First-principles data

clean (101̄0) surface of AlN, surface Al atom (bonded to 3 N, and to S of the adsorbate; 0.1 Å above the adsorbate-free surface's top heavy atom) beside reacted H2S (split into SH (on Al) and H (on N)), 1.08 nm⁻² coverage by r2SCAN+rVV10 (remark: other products may be lower) => minimum bond distance r_min(Al–N) 1.88 Å, length of the longest aluminum–nitrogen bond 1.92 Å, r(Al_surf–S_ads) 2.24 Å